{"formula": "gas-phase electron-impact dissociative ionization GeCl3(NSi2H6) + e⁻ → NSi2H6⁺ (rearranged) + GeCl3 + 2e⁻", "xc": "ωB97M-V//ωB97X-D3(BJ)", "remark": "not checked against measurements", "thermochemical threshold energy at 0 K [eV]": 9.54}
{"formula": "gas-phase dissociative ionization e⁻ + BMe2(SMe) → BMe2 + SMe⁺ + 2 e⁻", "xc": "r2SCAN-D4//ωB97X-D3(BJ)", "remark": "not checked against measurements", "thermochemical threshold energy at 0 K [eV]": 13.43}